{"formula": "SiO2 (α-cristobalite) (101) having 4.9 F per nm², with HF added at 3.7 per nm²", "case": "recoil ejection of OSiF2(OH) from the surface, single 12.48 eV recoil event, entire OSiF2(OH) fragment knocked perpendicularly away from the surface, initially held by 1 O–Si bond with its O atom 2.60 Å lower than the highest atom, lateral cell area 1.63 nm², 0 K", "xc": "r2SCAN molecular dynamics", "max. OSiF2(OH) restoring force [eV/Å]": 5.59, "distance risen by the OSiF2(OH) when the restoring force peaks [Å]": 1.69, "polar emission angle of OSiF2(OH) on clearing the surface [deg]": 48, "tangential translational energy of the OSiF2(OH) fragment as it breaks free of the surface [eV]": 0.38, "kinetic energy of the OSiF2(OH) group about its centre of mass as it comes free [eV]": 0.61, "Ek(slab) when the OSiF2(OH) gets clear of the surface [eV]": 2.52}